Simulation summary

Calculations on a film of ScPt(110) [Pm-3m] on Mo2C(010) [Pbcn] with r2SCAN+rVV10 yield a work of separation of 3.39 J/m², a shortest distance across of 2.18 Å and a contact potential of -0.46 eV.

Calculations on a film of Ta5B6(010) [Cmmm] on NiBr2(0001) [R-3m] with r2SCAN+rVV10 yield a shortest distance across of 3.01 Å.

Calculations on a Hf3Mn/amorphous HfO2 gate stack with r²SCAN (remark: a learned potential made the glass; this method failed a lab check: effective work function on HfO₂) yield an effective work function of 3.551 eV.

With HSE06 + SOC, we obtain for AlP/Al0.3125Ga0.6875P on GaP(001) an electron barrier from the first layer into the second of 0.427 eV, a hole barrier from the first layer into the second of -0.414 eV, a calculated first layer's gap of 2.204 eV and a calculated second layer's gap of 2.218 eV.

With a dielectric-dependent hybrid + SOC, we obtain for the CaZrO3/BaTiO3 heterojunction (substrate: KTaO3(001)) a hole barrier from the first layer into the second of -0.817 eV, a calculated first layer's gap of 6.178 eV and a calculated second layer's gap of 3.197 eV.

With r2SCAN with HSE06 band edges, we obtain for Ti3SiC2 on GaAs(001) (remark: this method failed a lab check: a barrier's change between two contacts on one III–V crystal; this method failed a lab check: a barrier's change between two nitrides or other such compounds on Si or Ge) an electron barrier of 0.38 eV and a hole barrier of 0.84 eV.

Calculations on Si substituting for Ga at the Pt(001)/GaAs(001) interface (1.56×10¹⁴ cm⁻²) with r²SCAN (remark: a lone dopant may differ; an idealized interface; this method failed its lab check on Si and Ge) yield a shift of the electron barrier (doped less clean) of -0.06 eV.

Calculations on a film of MnIr(112) [P4/mmm] on GdGaO3(100) [Pnma] with r2SCAN+rVV10 yield a shortest distance across of 1.84 Å and an interface dipole of -0.34 eV.

Calculations on NbGa3 on ZnSe(001) with r2SCAN with HSE06 band edges (remark: this method failed its lab check) yield an electron barrier of 0.76 eV and a hole barrier of 1.53 eV.

With HSE06, we obtain for Si(001)/SiO2 interface with interstitial F, abrupt model (1.69×10¹⁴ cm⁻²) (remark: another sort of site lies lower; energies inside the insulator are largely the cost of charging the slab; an idealized interface; this method failed its lab check) an energy relative to the main interface site (as an interstitial, in the interior of Si) of 1.34 eV, an energy relative to the main interface site (in place of O, in the interface) of -0.36 eV and an energy relative to the main interface site (as an interstitial, in the interface) of 0.00 eV.

Calculations on a film of V2AlC(0001) [P6_3/mmc] on PbSe(111) [Fm-3m] with r2SCAN+rVV10 (remark: this method failed a lab check: work of separation) yield a work of separation of 2.69 J/m².

With r2SCAN+rVV10 with HSE06 band edges, we obtain for K(110)/SiC(110) (zinc blende structure) an electron barrier of 0.12 eV.